First-principles data

## CsPbSb (space group P3m1, No. 156), temperature: 600, bands: hse06, carriers: holes, doping: 19
phonons at Γ and the response to a field (r2SCAN) results
εs (AMSET input): 14.5
effective polar phonon frequency in energy units: 11 meV

## Sr3As4 (space group Fdd2), temperature: 600, bands: hse06, carriers: electrons, doping: 19
phonons at Γ and the response to a field (r2SCAN) results
εs (AMSET input): 15.9
effective polar phonon frequency in energy units: 19 meV

## ZnAl2GeSb4 (space group I-42m, No. 121), temperature: 600, bands: hse06, carriers: electrons, doping: 19
phonons at Γ and the response to a field (r2SCAN) results
εs (AMSET input): 14.7
effective polar phonon frequency in energy units: 32 meV

## Cs2NaPt3IrTe6 (space group R-3m, No. 166), temperature: 300, bands: hse06, carriers: holes, doping: 19
phonons at Γ and the response to a field (r2SCAN+rVV10) results
εs (AMSET input): 12.0
effective polar phonon frequency in energy units: 12 meV

## Tl2SiTe3 (space group Pnma), temperature: 600, bands: hse06, carriers: electrons, doping: 19
phonons at Γ and the response to a field (r2SCAN+rVV10) results
εs (AMSET input): 23.0
effective polar phonon frequency in energy units: 11 meV

## Ag2MgSiTe4 (space group I-42m, No. 121), temperature: 600, bands: hse06, carriers: holes, doping: 19
phonons at Γ and the response to a field (r2SCAN) results
εs (AMSET input): 9.9
effective polar phonon frequency in energy units: 27 meV

## Te8S (space group C2, No. 5), temperature: 900, bands: hse06, carriers: electrons, doping: 19
phonons at Γ and the response to a field (r2SCAN+rVV10) results
εs (AMSET input): 36.8
effective polar phonon frequency in energy units: 13 meV

## chalcopyrite CuBSe2, temperature: 900, bands: hse06, carriers: electrons, doping: 19
phonons at Γ and the response to a field (r2SCAN) results
εs (AMSET input): 9.9
effective polar phonon frequency in energy units: 46 meV

## CuInSiTe4 (space group I-4, No. 82), temperature: 900, bands: hse06, carriers: electrons, doping: 19
phonons at Γ and the response to a field (r2SCAN) results
εs (AMSET input): 12.5
effective polar phonon frequency in energy units: 20 meV

## Ag2ZnGeS4 (space group P-42m, No. 111), temperature: 900, bands: hse06, carriers: holes, doping: 19
phonons at Γ and the response to a field (r2SCAN) results
εs (AMSET input): 9.3
effective polar phonon frequency in energy units: 34 meV

## K3WN3 (space group Cmcm), temperature: 600, bands: hse06, carriers: holes, doping: 19
phonons at Γ and the response to a field (r2SCAN) results
εs (AMSET input): 10.0
effective polar phonon frequency in energy units: 38 meV

## ScGe2SbTe6 (space group R3, No. 146), temperature: 600, bands: hse06, carriers: electrons, doping: 19
phonons at Γ and the response to a field (r2SCAN+rVV10) results
εs (AMSET input): 20.9
effective polar phonon frequency in energy units: 17 meV